Computed values

Cd7Se6Cl2 in P-4m2, No. 115 | r2SCAN+rVV10 | computed minimum vertical gap of the isolated monolayer minus its band gap: 0.00 eV | monolayer ionization potential: 6.83 eV | vacuum potential step across an isolated monolayer: 0.00 eV | computed bulk-to-monolayer band-gap widening: 0.12 eV | net sheet magnetisation of a free-standing layer: 0 μB per nm²
TmOCl in R-3m | vdW-DF-cx (remark: 4f levels left out) | computed minimum vertical gap of the isolated monolayer minus its band gap: 0.41 eV | monolayer ionization potential: 8.01 eV | vacuum potential step across an isolated monolayer: 0.00 eV | computed bulk-to-monolayer band-gap widening: 0.08 eV | exfoliation energy: 14.6 meV/Å^2
Ga2IBr in P-1 | r2SCAN+D4 | computed minimum vertical gap of the isolated monolayer minus its band gap: 0.00 eV | monolayer ionization potential: 4.84 eV | vacuum potential step across an isolated monolayer: 0.00 eV | computed bulk-to-monolayer band-gap widening: 0.26 eV | net sheet magnetisation of a free-standing layer: 0 μB per nm²
cadmium monochloride in C2/m, No. 12 | r2SCAN+rVV10 | computed minimum vertical gap of the isolated monolayer minus its band gap: 0.37 eV | monolayer ionization potential: 6.14 eV | vacuum potential step across an isolated monolayer: 0.00 eV | computed bulk-to-monolayer band-gap widening: 0.64 eV | net sheet magnetisation of a free-standing layer: 0 μB per nm²